Calculated properties

MoTiN$_{2}$ (P6$_{3}$/mmc, No. 194) by DFT (PBEsol) -> energy of formation -1.13 eV per atom
NbTaSi (P3m1, No. 156) by DFT (PBEsol) -> resistivity at 300 K 23.3 μΩ cm
TiSiC2 (P3m1), -1% uniaxial strain along [1-100] by DFT (PBEsol) (remark: doubtful: the k-points may have missed a band edge, or a crossing of bands) -> calculated smallest direct gap 1.025 eV
antifluorite Rb2Se (Fm-3m), at 2 GPa by HSE06 hybrid DFT -> calculated band gap 2.99 eV
Mg2Ni3P (R-3m) by DFT (PBEsol) -> density of states within about 0.2 eV of the Fermi level 0.508 states/eV per atom, Drude plasma energy (mean over directions) 4.945 eV, Drude plasma energy (in the basal plane) 3.602 eV, Drude plasma energy (along c) 6.887 eV, resistivity times mean free path, ρλ (mean over directions) 10.35 10⁻¹⁶ Ω m², resistivity times mean free path, ρλ (in the basal plane) 16.35 10⁻¹⁶ Ω m²
Sn$_{3}$SiO$_{8}$ (Immm, No. 71) by DFT (PBEsol) -> hole mass (harmonic mean over directions) 1.371 m_e, shear modulus (Hill average) 90.23 GPa, Young's modulus (Hill average) 236.0 GPa, highest zone-centre vibration of the computed cell 797.2 cm⁻¹, energy of mixing from SnO2 and SiO2 in the P42/mnm structure 85.95 meV/atom, Poisson's ratio (Hill average) 0.308
wurtzite GeC (P63mc), at 1.5 GPa by GFN1-xTB (tight binding) -> calculated smallest direct gap 3.089 eV
rock-salt SrSe (Fm-3m), -2.4% uniaxial strain along [110], other dimensions held by r2SCAN+D3(BJ) -> hole mass (harmonic mean over directions) 0.458 m_e, energy relative to the unstrained cell 5.553 meV/atom, uniaxial stress, positive in tension -2.211 GPa